Simulation summary

Compound; Space group; Case; Theory; Remark; Result
MgO; -; Ga–Ga defect pair (GaMg–GaMg), charge -1, spin 1/2, about C2h symmetry, nucleus: Mg with 6 O at 2.01 to 2.12 Å, 4.24 Å from the atom with the most spin, mean of 4 alike; PBEsol on HSE06 geometries; this charge is never the stable one; "²⁵Mg NQCC -3.94 MHz; net unpaired spin inside the atomic Voronoi polyhedron 0.004 electrons"
AlSb; F-43m; cadmium on the aluminum sublattice at the Al-core 90° Shockley partial dislocation, Burgers vector 1/6⟨112⟩, line along ⟨110⟩, glide plane (111), core structure: glide set, with the double-period reconstruction, one defect per 17.5 Å of line; HSE06 on r2SCAN geometries; "the same calculation in r2SCAN missed its lab check in Si; includes the potential of a charged line, which depends on the cell"; "defect–dislocation binding energy at E_F = E_V + 0.37 eV, positive for attraction 0.95 eV; defect–dislocation binding energy at E_F = E_V + 1.15 eV, positive for attraction 0.08 eV"